DFT results

According to DFT-r2SCAN, CsCl-type TmIn has a formation energy of -0.55 eV per atom.
According to DFT-r2SCAN, Rb₃Tb₂DyO₆ (C2/m) has an electron mass (along a) of 0.56 m_e, an electron mass (along b) of 0.56 m_e and an electron mass (normal to the ab plane) of 0.63 m_e.
At the DFT-r2SCAN level, Sc₅PdAl₄ (P4/mmm) (remark: metallic, and in good metals electrons carry most of the heat) shows a bulk over shear modulus of 1.96, a longitudinal sound speed of 6.20 km/s, a transverse sound speed of 3.42 km/s, a mean sound speed of 3.81 km/s, a Debye temperature of 425 K and a minimum lattice thermal conductivity of 1.0 W/(m K).
According to DFT-r2SCAN, BaRu2Xe5F22 (Fmmm) has a site moments (Ru) of 1.61 μB.
According to r2SCAN+U, AlWO₄ (P2₁/c) has a bulk modulus of 243 GPa.
According to DFT-HSE06, C₉H₁₂N₆O₅ (P1̄) has a calculated band gap of 3.33 eV.
According to DFT-r2SCAN, LaNi2GeP (I4mm) has a mean Bader charge (La) of 1.53 e, a mean Bader charge (Ni) of -0.15 e, a mean Bader charge (Ge) of -0.37 e and a mean Bader charge (P) of -0.87 e.
According to DFT-r2SCAN, V₃Mo₃B₄ (Amm2) has an electrons per atom (filled shells, V 3d) of 3.8, a band centre from the Fermi level (filled shells, V 3d) of -2.48 eV, an electrons per atom (filled shells, Mo 4d) of 5.2, a band centre from the Fermi level (filled shells, Mo 4d) of -3.63 eV, an electrons per atom (filled shells, B 2p) of 2.6 and a band centre from the Fermi level (filled shells, B 2p) of -4.45 eV.
According to r2SCAN+rVV10, TiS₃ (titanium trisulfide) (P2₁/m) has a hole density of states mass of 1.6 m_e, an effective density of valence states at 300 K of 5e+19 per cm³ and a distance to the next valence band of 0.10 eV.
According to DFT-r2SCAN, Y₂RuGa (P4/mmm) has an interband ε2 (0.5 eV) of 16, an interband ε2 (0.75 eV) of 18, an interband ε2 (1 eV) of 15, an interband ε2 (1.25 eV) of 22, an interband ε2 (1.5 eV) of 28 and an interband ε2 (2 eV) of 18.
At the r2SCAN+rVV10 level, Sc5GeTe5 (C2/m) shows a plasma frequency of 2.51 eV, a rms Fermi velocity of 4.85 ×10⁵ m/s, a resistivity times mean free path of 38.8 ×10⁻¹⁶ Ω m², a lowest plasma frequency of 2.34 eV, a highest plasma frequency of 2.81 eV and a resistivity times mean free path along best axis of 32.1 ×10⁻¹⁶ Ω m².
According to r2SCAN+rVV10, NaTl₂ScCl₆ (P2₁/c) has a field gradient Vzz (Sc) of -0.127 ×10²¹ V/m², a field gradient's asymmetry (Sc) of 0.90, a quadrupole coupling size (Sc) of 0.676 MHz and a highest NQR line (Sc) of 0.132 MHz.
According to r2SCAN+rVV10, BaSn₂Bi (Cmcm) has an absorption of a small sphere in water (400 to 700 nm) of 13 μm²/μm³ and an absorption of a small sphere in water (700 to 1350 nm) of 4.7 μm²/μm³.
According to DFT-r2SCAN, Na₂Si₂S₅ (Cmcm) has an elastic constant (C11) of 35.2 GPa, an elastic constant (C12) of 18.4 GPa, an elastic constant (C13) of 12.6 GPa, an elastic constant (C22) of 29.6 GPa, an elastic constant (C23) of 10.4 GPa and an elastic constant (C33) of 42.2 GPa.
According to DFT-r2SCAN, SrMgPd₂In₄ (Amm2) has an interband ε2 (0.5 eV) of 47, an interband ε2 (0.75 eV) of 53, an interband ε2 (1 eV) of 38, an interband ε2 (1.25 eV) of 35, an interband ε2 (1.5 eV) of 28 and an interband ε2 (2 eV) of 18.
According to DFT-HSE06, NaWF₆ (P1̄) has a sizes of the largest moments within atomic spheres (W) of 0.43 μB.
According to DFT-r2SCAN, SrAgSi₃ (I4mm) has an absorption of a small sphere in water (400 to 700 nm) of 11 μm²/μm³ and an absorption of a small sphere in water (700 to 1350 nm) of 5.2 μm²/μm³.
According to DFT-r2SCAN, LaGaGe₂ (P4/mmm) has a resistivity times mean free path along worst axis of 12.8 ×10⁻¹⁶ Ω m².
According to r2SCAN+U, LiAgNpBr₆ (P3̄1c) has a site moments (Np) of 3.00 μB and a site moments (Br) of -0.03 μB.
According to DFT-HSE06, CuIrS₂ (R3̄m) has a calculated least direct gap of 2.31 eV, a calculated band gap with spin-orbit coupling of 2.04 eV and a calculated least direct gap with spin-orbit coupling of 2.30 eV.
According to DFT-HSE06, Ca₂U₂O₇ (P1̄) has a calculated least direct gap of 2.82 eV.
At the DFT-r2SCAN level, Zr₄TiN₅ (I4/m) shows an electrons per atom (filled shells, Zr 4d) of 2.4, a band centre from the Fermi level (filled shells, Zr 4d) of -4.41 eV, an electrons per atom (filled shells, Ti 3d) of 2.5, a band centre from the Fermi level (filled shells, Ti 3d) of -3.24 eV, an electrons per atom (filled shells, N 2p) of 4.2 and a band centre from the Fermi level (filled shells, N 2p) of -5.30 eV.
According to DFT-r2SCAN, TaNb₂W (Fm3̄m) has a states at Fermi level with spin-orbit coupling of 1.04 per eV per atom and a cohesive energy with spin-orbit coupling of 6.96 eV/atom.
According to DFT-r2SCAN, V₂InC (R3̄m) has a states at the Fermi level per eV per atom of its element (V 3d) of 0.94, a states at the Fermi level per eV per atom of its element (In 5s) of 0.045, a states at the Fermi level per eV per atom of its element (In 5p) of 0.14 and a states at the Fermi level per eV per atom of its element (C 2p) of 0.054.
According to DFT-r2SCAN, Sc₄SbS₂ (Cmcm) has a shear modulus of 47.6 GPa, a Young's modulus of 122 GPa, a Poisson ratio of 0.28, a density of 4.25 g/cm³, a hydrostatic bulk modulus of 91.3 GPa and a universal anisotropy index of 0.53.
According to DFT-r2SCAN, Ca₂NiCu₂ (Immm) has an absorption of a small sphere in water (400 to 700 nm) of 26 μm²/μm³ and an absorption of a small sphere in water (700 to 1350 nm) of 6.2 μm²/μm³.
According to DFT-r2SCAN, ZnTiWO6 (P-31c) has a quadrupole coupling size (O) of 2.02 MHz and a highest NQR line (O) of 0.583 MHz.
At the DFT-r2SCAN level, KTeOF3 (P42/n) shows a calculated band gap of 4.88 eV.
At the DFT-r2SCAN level, SrNi₂As₂ (I4/mmm) shows an absorption of a small sphere in water (400 to 700 nm) of 29 μm²/μm³ and an absorption of a small sphere in water (700 to 1350 nm) of 8.7 μm²/μm³.
At the r2SCAN+rVV10 level, Ba₈Bi₃Sb₂ (Cmmm) shows an electrons per atom (filled shells, Sb 5s) of 1.8, a band centre from the Fermi level (filled shells, Sb 5s) of -8.77 eV, an electrons per atom (filled shells, Sb 5p) of 4.9 and a band centre from the Fermi level (filled shells, Sb 5p) of -2.01 eV.
At the DFT-r2SCAN level, La₄PtZn₃ (P4/mmm) shows a bulk modulus of 57 GPa.
According to r2SCAN+rVV10, C₁₀H₁₂O₃ (P1̄) has an electrons per atom (filled shells, C 2p) of 2.8, a band centre from the valence band top (filled shells, C 2p) of -4.85 eV, an electrons per atom (filled shells, H 1s) of 0.7, a band centre from the valence band top (filled shells, H 1s) of -5.38 eV, an electrons per atom (filled shells, O 2p) of 4.5 and a band centre from the valence band top (filled shells, O 2p) of -4.85 eV.